Simulation summary

When Bi₄S₃Te₃ (Cm) (+3% isotropic strain within the (0001) plane) is calculated with r²SCAN+D3(BJ), the atomic volume is 31 Å³ per atom. We ran PBEsol on NbPd₉Au₂ (I4/mmm) and found that its density of electronic states g(E) within roughly 0.4 eV on either side of the Fermi level is 0.916 states/eV per atom. When SrAuCu₄ (P-6m2) is calculated with optB88-vdW, the density of electronic states g(E) within roughly 0.2 eV on either side of the Fermi level is 0.425 states/eV per atom. When HgZnSi₂O₆ (P3m1) is calculated with OFR2, the R(589 nm) is 16.51 %, the refractive index at a wavelength of 589 nm is 2.326, the k (589 nm) is 0.286, the refractive index at a wavelength of 193 nm is 1.872 and the k (193 nm) is 0.946. When CsCoS₂ (R3m) (lattice fixed to that of CsIrS₂) is calculated with PBEsol+SOC, the electron band mass is 0.62 mₑ. We ran PET-OMat-S (machine-learned potential) on Sc₅Ta₄S (I4/mmm) and found that its G_Hill is 43.81 GPa, its Hill Young's modulus E_H is 110.9 GPa, its elastic tensor component C11 is 154.4 GPa, its elastic tensor component C12 is 71.69 GPa, its elastic tensor component C13 is 47.78 GPa and its elastic tensor component C33 is 95.37 GPa. We ran LDA on Au₂Ag₆Bi (Immm) (remark: doubtful: it includes the strain energy of another functional's geometry) and found that its enthalpy of formation is 0.1 eV/atom. When Nb4Ag3 (P6/mmm) is calculated with RPA@r²SCAN, the enthalpy of formation is 0.3 eV/atom.